DFT results

Calculations on a neutral Sn-on-Au antisite (4-fold site) in tetragonal BaAu2AlSn (P4/nmm) (relative to the pure elements, supercell of 30 atoms) with r2SCAN+D3(BJ)-ATM yield a formation enthalpy of 0.49 eV.
With HSE06, we obtain for substitutional Na on the Si site in CsCl-type RuSi (substituted fraction x = 1/16) a ΔE_sub of 2.02 eV.